r2SCAN run on tetragonal CoPtSn4 (No. 123) finished: volume-normalised absorption cross-section of a small spherical particle in water over 400–700 nm = 12 μm²/μm³, volume-normalised absorption cross-section of a small spherical particle in water over 700–1350 nm = 5.5 μm²/μm³